Calculations on the (11-22) surface of BaCaHg4 (P6/mmm) with DFT (r2SCAN) yield an E_vac − EF of 3.16 eV.
Calculations on CuBe3BS5 (P1) (temperature: 300) with Boltzmann equation in PET-MAD, on a structure that the potential relaxed and DFT didn't yield a fractional contribution of the wave-like channel to κph at T = 300 K from the BTE using a machine-learning potential (MLP) of 1.15 %, a Γ_4ph/Γ_total of heat-carrying modes (300 K, BTE, ML potential) of 5.5 %, a MLIP-BTE mean free path Λ50 at 50% thermal conductivity accumulation at 300 K of 186.6 nm, a lattice thermal conductivity κa at 300 K (Boltzmann transport, ML potential) of 16.57 W/(m K), a phononic thermal conductivity κph parallel to the crystallographic b axis at 300 K from the BTE with a machine learning potential (MLP) of 15.25 W/(m K) and a c-axis κ_lat at 300 K from Boltzmann transport with a machine-learned force field of 17.33 W/(m K).